Si(100)-(2×1), with one F on each dimer atom, etch step F(g) → F (on the site's own Si), with the surface's Ge-Si (the named bond) parted (the first reaction of F• near the Si-Ge back bond of (*Ge)2(*SiF)SiF; Ge in place of two of the site's Si neighbours), 1.18 nm² cell by HSE06-D3(BJ)//r²SCAN+rVV10 (remark: this method missed its lab check on barriers; a barrierless path may exist; a lower path may exist; another bond may react more easily; semilocal DFT tends to lower or remove radicals' barriers; the etchant has already bound at the start; the path was followed in a higher electronic state; the saddle may be that of another motion) → forward activation energy, relative to the initial state (IS) 0.30 eV, ΔETS (relative to the separated reactants) -2.13 eV
amorphous SiO₂ with a surface F coverage of 4.1 nm⁻², etch step (*O)2SiF2 + NF3(g) → (*O)SiF3 + *ONF2 (NF3 breaking the Si-O back bond), Si site with initial bond lengths Si-F 1.56, 1.58 Å and Si-O 1.60, 1.61 Å, breaking the 1.61 Å bond, 1.45 nm² cell by RPBE//r²SCAN+rVV10 (remark: r2SCAN+rVV10 missed its lab check on barriers; a lower path may exist; one patch of a glass that a learned potential made; one site of one small amorphous model; the surface is metastable, as it has a lower form) → barrier height ΔE‡ above the adsorbed pre-reaction complex 1.90 eV, ΔETS vs. isolated reactants 2.17 eV, reverse barrier height 1.96 eV, overall forward barrier (maximum energy rise between any two states in reaction order) 2.17 eV
WO₃ glass, reaction W-O + H2S → W-SH + H-O of one molecule with one W-O bond, for the bond that gave the lowest TS in the search by r²SCAN on r²SCAN+rVV10 geometries (remark: barely checked against measurements; a learned potential made the glass; its cells are open ones, with large voids; probably about 0.2 eV too low, to judge by coupled cluster on molecules; the search is unsure in glasses with a metal; the attacked bond doesn't fully break; includes the molecule's move from another atom, where it may react more easily) → transition-state energy above the molecule's lowest state beside the bond 0.54 eV
bare tetragonal W2N(001), of the β-Mo2N type, etch step *NH + HF(g) → F (on 1 W) + *NH-H (HF splitting its H-F bond; once the site has reacted with 1 HF), 1.46 nm² slab cell by RPBE//r²SCAN+rVV10 (remark: not checked against measurements; a higher saddle may lie on the way; its electronic state is in doubt; the saddle covers only a later part of the step; the surface is metastable, as it has a lower form) → barrier height measured from the adsorbed state 0.29 eV, ΔETS (relative to the separated reactants) -0.04 eV
otherwise H-covered Ge(001) with a (2×1) reconstruction, reaction Ge2H6(g) → Ge2H5* + H* (dissociative adsorption; Ge2H5 goes to the Ge atom and H to the Sn atom) at the two atoms of one dimer (bare Ge and bare Sn), in-plane supercell area 2.56 nm² by HSE06-D3(BJ)//r²SCAN+rVV10 with a ωB97M-V cluster correction (remark: r2SCAN+rVV10 missed its lab check on barriers) → ΔE‡ (from the adsorbed state) 1.27 eV, energy of the transition state above the separated reactants 0.60 eV, activation energy of the reverse reaction 2.28 eV, max(Ej − Ei) over all states i and later states j of the reaction path 1.27 eV
hydroxylated α-Al₂O₃(0001) with 15.3 bridging OH per nm², reaction O-H* + (O)2SiCl2* → (O)3SiCl* + HCl (later ligand exchange; following O-H* + SiCl4 → O-SiCl3* + HCl and then O-H* + O-SiCl3* → (O)2SiCl2* + HCl; the grafted Si is bonded to two O of the surface), A_cell = 1.37 nm² by RPBE//r²SCAN+rVV10 (remark: r2SCAN+rVV10 missed its lab check on barriers) → activation energy 0.31 eV, E(TS) − E(adsorbed products) 0.35 eV, overall Ea (max. rise from any state to a later state, incl. desorption) 0.31 eV
(0001)-oriented beta-Si₃N₄ with surface concentrations of 6.0 NH₂/nm2 and 6.0 NH/nm2, reaction N-H* + N-Ga(NH2)2* → (N)2Ga(NH2)* + NH3 (condensation; following N-H* + GaMe3 → N-GaMe2* + CH4 and then N-GaMe2* + NH3 → N-GaMe(NH2)* + CH4 and then N-GaMe(NH2)* + NH3 → N-Ga(NH2)2* + CH4; the grafted Ga is bonded to one N and one NH2 of the surface), A_cell = 1.50 nm² by HSE06-D3(BJ)//r²SCAN+rVV10 with a ωB97M-V cluster correction (remark: not checked against measurements; a higher saddle may lie on the way; the saddle covers only part of the step) → activation energy 0.81 eV, E(TS) − E(adsorbed products) 0.65 eV
bare GaN(11-20), reaction AsH3(g) → AsH2* + H* (dissociative adsorption; AsH2 goes to the Ga atom and H to the N atom) at two bonded surface atoms (bare Ga and bare N), A_cell = 1.14 nm² by rev-vdW-DF2//r²SCAN+rVV10 (remark: r2SCAN+rVV10 missed its lab check on barriers; a higher saddle may lie on the way) → intrinsic activation energy (adsorbed state to transition state) 1.07 eV, ΔETS (vs. separated reactants) 0.35 eV, activation barrier for the reverse reaction 1.95 eV
H-covered In0.5Ga0.5P(001)-2×2, reaction SiH4(g) + H* → SiH3* + H2(g) (exchange with a surface group; the molecule's H atom bonds to the surface group's H atom, and the rest of the molecule stays on the surface) at a surface P atom, one H on each dimer, 1.28 nm² cell by ωB97M-V//r²SCAN+rVV10 (remark: not checked against measurements; one random arrangement of the alloy) → ΔE‡ (from the adsorbed state) 1.79 eV, energy of the transition state above the separated reactants 1.44 eV, effective energy barrier including the desorption step (largest climb from any state to any later state) 1.79 eV
otherwise H-covered InN(0001), reaction GeH4(g) + NH2* → NH(GeH3)* + H2(g) (exchange with a surface group; the two bonds swap partners) at a surface In atom, H on three top atoms in four, a neighbouring In bears H, 1.30 nm² cell by HSE06-D3(BJ)//r²SCAN+rVV10 (remark: not checked against measurements; a lower path may exist; the saddle may be that of another motion; the surface rearranged as it relaxed) → activation barrier relative to an intermediate 1.47 eV, energy of the transition state above the separated reactants 0.44 eV, reverse reaction barrier measured from an intermediate 1.13 eV
clean rhodium (111) surface, reaction TaCl5 → TaCl4* + Cl* (dissociative adsorption), in-plane supercell area 0.99 nm² by RPBE//r²SCAN+rVV10 (remark: r2SCAN+rVV10 missed its lab check on barriers; its electronic state is in doubt; r2SCAN+rVV10's magnetism here may be an artefact) → ΔE‡ (from the adsorbed state) 0.02 eV, energy of the transition state above the separated reactants -0.63 eV, activation energy of the reverse reaction 0.38 eV
F-covered Ge(001)-2×1, reaction H2(g) + F* → H* + HF(g) (exchange with a surface group; the two bonds swap partners) at a surface Ge atom, 2.56 nm² cell by ωB97M-V//r²SCAN+rVV10 (remark: not checked against measurements) → ΔE‡ (from the adsorbed state) 1.68 eV, energy of the transition state above the separated reactants 1.55 eV, reverse activation barrier measured from the adsorbed final state 2.10 eV, effective energy barrier including the desorption step (largest climb from any state to any later state) 1.68 eV